{"compound": "Li3Dy2ErSe6", "space_group": "C2/m, #12", "method": "DFT (r2SCAN)", "mean electron effective mass [m_e]": 0.44}
{"compound": "HgGa4As4S", "space_group": "R3m, #160", "method": "DFT (r2SCAN)", "mean electron effective mass [m_e]": 0.06}
{"compound": "LiCu2VSe4", "space_group": "P-42m, #111", "method": "DFT (r2SCAN)", "mean electron effective mass [m_e]": 3.10}
{"compound": "NiMoO4", "space_group": "P2_1/c, #14", "method": "r²SCAN+U", "mean electron effective mass [m_e]": 10.00}
{"compound": "Na3Ba2B6O12F", "space_group": "P6_3/m, #176", "method": "DFT (r2SCAN)", "mean electron effective mass [m_e]": 0.54}
{"compound": "NaAgSnCl6", "space_group": "P-31c, #163", "method": "r²SCAN+rVV10", "mean electron effective mass [m_e]": 0.58}
{"compound": "CdAsO2F", "space_group": "P21/m", "method": "DFT (r2SCAN)", "mean electron effective mass [m_e]": 0.96}
{"compound": "Na3Ca2RuO6", "space_group": "C2/m, #12", "method": "DFT (r2SCAN)", "mean electron effective mass [m_e]": 13.00}
{"compound": "Ba2Zr6BBr17", "space_group": "I4/m, #87", "method": "r²SCAN+rVV10", "mean electron effective mass [m_e]": 2.70}
{"compound": "YAg2IO6", "space_group": "R-3, #148", "method": "DFT (r2SCAN)", "mean electron effective mass [m_e]": 0.37}
{"compound": "Hg2PdPuO6", "space_group": "C2/m, #12", "method": "DFT (r2SCAN)", "mean electron effective mass [m_e]": 8.00}
{"compound": "KSnF5", "space_group": "C2/c", "method": "DFT (r2SCAN)", "mean electron effective mass [m_e]": 0.83}
{"compound": "Sn3B3O7F", "space_group": "Pna21", "method": "DFT (r2SCAN)", "mean electron effective mass [m_e]": 2.10}
{"compound": "CaY2S4", "space_group": "Fd-3m, #227", "method": "r²SCAN+rVV10", "mean electron effective mass [m_e]": 0.56}
{"compound": "Rb2NaAl2(PO4)3", "space_group": "P2_1/c, #14", "method": "DFT (r2SCAN)", "mean electron effective mass [m_e]": 0.51}
{"compound": "C15H12ClNO5", "space_group": "P-1, #2", "method": "r²SCAN+rVV10", "mean electron effective mass [m_e]": 5.20}
{"compound": "KHgNiCl6", "space_group": "C2, #5", "method": "r²SCAN+U+rVV10", "mean electron effective mass [m_e]": 4.10}
{"compound": "Mn6O7F5", "space_group": "Amm2, #38", "method": "r²SCAN+U", "mean electron effective mass [m_e]": 1.40}
{"compound": "BaMgB2O5", "space_group": "P2_1/c, #14", "method": "DFT (r2SCAN)", "mean electron effective mass [m_e]": 0.54}
{"compound": "otavite (CdCO3)", "method": "DFT (r2SCAN)", "mean electron effective mass [m_e]": 0.59}
{"compound": "NdNpO4", "space_group": "R-3m, #166", "method": "DFT (r2SCAN)", "mean electron effective mass [m_e]": 6.60}
{"compound": "CsTlSnCl4", "space_group": "I4mm, #107", "method": "r²SCAN+rVV10", "mean electron effective mass [m_e]": 0.40}
{"compound": "SrTiSi2O7", "space_group": "Cmcm, #63", "method": "DFT (r2SCAN)", "mean electron effective mass [m_e]": 4.50}
{"compound": "Tl2LaHoS4", "space_group": "P2/m, #10", "method": "r²SCAN+rVV10", "mean electron effective mass [m_e]": 1.10}
{"compound": "Re2OCl8", "space_group": "C2/m, #12", "method": "r²SCAN+rVV10", "mean electron effective mass [m_e]": 4.60}
{"compound": "CaPrO(BO3)", "space_group": "Pnma, #62", "method": "DFT (r2SCAN)", "mean electron effective mass [m_e]": 0.63}
{"compound": "Li2NpO3", "space_group": "Cmmm, #65", "method": "DFT (r2SCAN)", "mean electron effective mass [m_e]": 7.00}
{"compound": "Bi5Ir2O12", "space_group": "C2/m, #12", "method": "hybrid DFT (HSE06)", "mean electron effective mass [m_e]": 1.10}
{"compound": "BaGdCuSeS2", "space_group": "Cmcm, #63", "method": "r²SCAN+rVV10", "mean electron effective mass [m_e]": 0.69}
{"compound": "La2WTe6O18", "space_group": "P3c1, #158", "method": "r²SCAN+rVV10", "mean electron effective mass [m_e]": 0.94}
{"compound": "C3H5N3O8", "space_group": "Cmc2_1, #36", "method": "r²SCAN+rVV10", "mean electron effective mass [m_e]": 11.00}
{"compound": "NaCa2SbO", "space_group": "P4/mmm", "method": "DFT (r2SCAN)", "mean electron effective mass [m_e]": 0.22}